Calculated properties

formula  space group  case  measured  theory  electron affinity [eV]
BiTe$_2$ (bismuth telluride)  C2/m  (201) face, Te termination above Te and 2 Te, from the bulk band edges  -  HSE06  4.8
HgGeSe(010) surface  Pmn2$_1$  Hg termination above Ge, from the bulk band edges  -  r²SCAN+rVV10  4.2
ilmenite-type MnGeO$_3$(0001) surface  R-3  Mn termination above 3 O, from the bulk band edges  -  HSE06  1.5
SiO$_2$(110) surface  I-43m  half a layer of O termination above 2 Si, from the bulk band edges  SiO2 (amorphous): electron affinity 0.9 eV (298 K)  HSE06  4.2
beta-SnS(010) surface  Cmcm  Sn termination above S, from the bulk band edges  SnS (Pnma): electron affinity 3.65 eV (single crystal, 300 K, XPS and IPES)  r²SCAN+rVV10  3.9
wurtzite CdSe(21-30) surface  P6$_3$mc  CdSe termination above CdSe, from the bulk band edges  CdSe (hexagonal, P63mc): electron affinity 4.95 eV  r²SCAN+rVV10  4.9
Co2V2O5(SeO3)2  P21/m  (001) surface, ending in 2 O over Se, from the bulk band edges  -  r²SCAN+U  4.1
WLuO$_4$Cl(010) surface  P-1  Cl termination above O, from the bulk band edges  -  HSE06  4.3
Ga$_2$GeSe(001) surface  I-42d  half a layer of Ga termination above GeSe, from the bulk band edges  -  HSE06  3.8
MgCaBaSbAs(100) surface  Cmc2$_1$  MgCaBaSbAs termination above MgCaBaSbAs, from the bulk band edges  -  HSE06  2.8
Ba-Sn compound Ba$_3$Sn$_2$  P4$_3$2$_1$2  (105) face, BaSn termination above Ba$_2$Sn, from the bulk band edges  -  r2SCAN  2.3
Ba$_3$P$_3$N$_7$(100) surface  P2/c  half a layer of Ba termination above N, from the bulk band edges  -  HSE06  -0.8
beta-AlCaF$_5$(011) surface  -  F termination above 2 F and Al, from the bulk band edges  -  r2SCAN  0.9
CuGeF$_6$(010) surface  P-1  F termination above 2 F, from the bulk band edges  -  HSE06  5.9
Ca-Mn-Bi compound CaMn$_2$Bi$_2$  P2$_1$/m  (10-1) face, Bi termination above Mn, from the bulk band edges  -  r2SCAN  3.5
Ca$_2$InNbO$_6$ (calcium indium niobium oxide)  P2$_1$/c  (010) face, O termination above O and Ca, from the bulk band edges  -  HSE06  2.7
BaMg$_2$FeH$_8$ (barium magnesium iron hydride)  P-3m1  (10-11) face, half a layer of Ba termination above 2 H, from the bulk band edges  -  HSE06  0.4
Ag2SnTe3  Cmc21  (100) surface, ending in AgTe over SnTe, from the bulk band edges  -  r²SCAN+rVV10  4.7
CaLaPS  R3m  (10-17) surface, ending in half a plane of S over La, from the bulk band edges  -  r²SCAN+rVV10  3.4
AlZnAg$_2$F$_7$ weberite(001) surface  -  4 F termination above Ag$_2$Al$_2$, from the bulk band edges  -  HSE06  3.6
SrCu3O4  Cmmm  (111) surface, ending in O over Cu, O and SrCu, from the bulk band edges  -  r2SCAN  4.0
Zn$_3$BeTe$_4$ (zinc beryllium telluride)  P-43m  (100) face, half a layer of Zn termination above 2 Te, from the bulk band edges  -  HSE06  2.6
Mg4Te3S  Pmn21  (100) surface, ending in Mg2TeS over Mg, from the bulk band edges  -  r²SCAN+rVV10  2.9
BiS$_2$ (bismuth sulfide)  C2/m  (31-2) face, S termination above S and S, from the bulk band edges  -  r²SCAN+rVV10  4.0